- (112̄0)-oriented BaPd₂Au surface (R3̄m), slab thickness = 11.6 Å: r²SCAN+SOC density of states within about 0.2 eV of the Fermi level 0.345 states/eV per atom
- Zr₄GeC₂As, (11-20) film, t ≈ 8 Å, outermost Zr atoms replaced with Hf: DFT-PBEsol density of states within about 0.2 eV of the Fermi level 0.418 states/eV per atom
- NiAl2 (C2/m), (100) surface, 19.3 Å film: DFT (LDA) (remark: doubtful) density of states within about 0.2 eV of the Fermi level 0.479 states/eV per atom
- (1 0 1)-oriented Ca₄PdAg surface (P4/mcc), slab thickness = 9.5 Å: DFT (LDA) density of states within about 0.2 eV of the Fermi level 0.680 states/eV per atom
- (0 0 1)-oriented In₃SnBi surface (C2/m), slab thickness = 10.6 Å: DFT-PBEsol density of states within about 0.2 eV of the Fermi level 0.430 states/eV per atom
- (0 1 0)-oriented NbPtGe surface (P2₁/m), slab thickness = 7.8 Å: DFT-r2SCAN density of states within about 0.2 eV of the Fermi level 0.528 states/eV per atom
- (1 1 0)-oriented BaPdZnSb₂ surface (P4/nmm), slab thickness = 7.1 Å: HSE03+SOC density of states within about 0.2 eV of the Fermi level 0.346 states/eV per atom
- Ti3WRu2 (P4/mmm), (110) surface, 4.3 Å film: DFT-HSE06 density of states within about 0.2 eV of the Fermi level 0.649 states/eV per atom
- (0001)-oriented Ni₃Au₂In₂ surface (R3̄m), slab thickness = 6.7 Å: DFT (LDA) (remark: doubtful) density of states within about 0.2 eV of the Fermi level 0.570 states/eV per atom
- TaV₂Co₅ (I4/mmm): DFT-r2SCAN density of states within about 0.2 eV of the Fermi level 0.899 states/eV per atom
- (1 1 0)-oriented TiV₅ surface (C2/m), slab thickness = 3.6 Å: DFT-PBEsol density of states within about 0.2 eV of the Fermi level 1.876 states/eV per atom
- AuSnAs, (11-20) film, ≈8-Å-thick layer, indices in the ordered crystal's lattice basis: DFT-r2SCAN density of states within about 0.2 eV of the Fermi level 0.412 states/eV per atom
- (1 1 0)-oriented CoNiCu₃Al₅ surface (P4mm), slab thickness = 4.1 Å: DFT-r2SCAN density of states within about 0.2 eV of the Fermi level 0.399 states/eV per atom, largest spin moment on one atom 1.347 μB
- CaSc₄Pd₅ (P4/mmm): DFT-PBEsol density of states within about 0.2 eV of the Fermi level 0.573 states/eV per atom
- (1 0 0)-oriented Nb₃Ru₄Cu surface (I4/mmm), slab thickness = 11.0 Å: N12 density of states within about 0.2 eV of the Fermi level 0.648 states/eV per atom
- Au5Ag6Ga, (001) film, about 12 Å thick ({110} on the underlying tetragonal axes), with Li for the outermost Ag: DFT-r2SCAN (remark: doubtful) density of states within about 0.2 eV of the Fermi level 0.277 states/eV per atom
- LaCu₂SnSb, (110) film, ~9 Å thick ({100} of the parent tetragonal lattice), outermost Cu replaced by Zn: DFT-HSE06 density of states within about 0.2 eV of the Fermi level 0.162 states/eV per atom
- (101̄0)-oriented SrPd₂In surface (R3̄m), slab thickness = 8.0 Å: DFT-PBEsol (remark: doubtful) density of states within about 0.2 eV of the Fermi level 0.386 states/eV per atom
- (1 0 0)-oriented CaIrSn₃ surface (I4mm), slab thickness = 4.7 Å: DFT (LDA) density of states within about 0.2 eV of the Fermi level 0.505 states/eV per atom
- (0 1 0)-oriented YIr₂B₂ surface (Fddd), slab thickness = 6.9 Å: HSE12 density of states within about 0.2 eV of the Fermi level 0.339 states/eV per atom
- Hf₂NiAg₃ (P4mm): DFT-HSE06 density of states within about 0.2 eV of the Fermi level 0.198 states/eV per atom, spin polarisation near the Fermi level -17.96 %, largest spin moment on one atom 0.235 μB
- (101̄0)-oriented MgSc₃In₂ surface (P3̄m1), slab thickness = 8.6 Å: r²SCAN+D3(BJ) density of states within about 0.2 eV of the Fermi level 0.953 states/eV per atom
- Mg5In6Al (Immm), (001) surface, 6.8 Å film: DFT-r2SCAN density of states within about 0.2 eV of the Fermi level 0.543 states/eV per atom
- MgHfZrAg (P4mm), (110) surface, 4.5 Å film: DFT-PBEsol density of states within about 0.2 eV of the Fermi level 0.757 states/eV per atom
- YbAu₂Si₂, (100) film, t ≈ 11 Å, outermost Au atoms replaced with Ni: DFT-r2SCAN density of states within about 0.2 eV of the Fermi level 0.449 states/eV per atom
- (1 0 0)-oriented Ta₈Pd surface (I4/mmm), slab thickness = 9.6 Å: DFT-PBEsol density of states within about 0.2 eV of the Fermi level 1.093 states/eV per atom
- (1 1 0)-oriented TaPd₂Zn surface (P4/mmm), slab thickness = 4.0 Å: DFT-PBEsol density of states within about 0.2 eV of the Fermi level 0.798 states/eV per atom
- (1 1 0)-oriented TiRhCoSn surface (F4̄3m), slab thickness = 4.4 Å: GAM (remark: not the ground state) density of states within about 0.2 eV of the Fermi level 0.954 states/eV per atom, largest spin moment on one atom 0.146 μB
- (1 1 0)-oriented NiAu₂Zn surface (P4mm), slab thickness = 8.1 Å: r²SCAN+rVV10 density of states within about 0.2 eV of the Fermi level 0.452 states/eV per atom
- Ba₃Al₂Ge₂ (Immm): DFT-HSE06 density of states within about 0.2 eV of the Fermi level 0.270 states/eV per atom
- (1 1 0)-oriented Ni₃Te₂Se₄ surface (C2/m), slab thickness = 10.8 Å: SOGGA density of states within about 0.2 eV of the Fermi level 0.685 states/eV per atom
- (1 0 0)-oriented ZrCo₂P₂ surface (I4/mmm), slab thickness = 7.3 Å: DFT-HSE06 density of states within about 0.2 eV of the Fermi level 0.299 states/eV per atom, spin polarisation near the Fermi level -6.43 %, largest spin moment on one atom 1.286 μB